Simulation summary

crystal  symmetry  case  functional  ionization potential [eV]
ordered Ba0.25Ca0.75Se(110) slab  P4/mmm, No. 123  15.3 Å slab  DFT (PBEsol)  4.34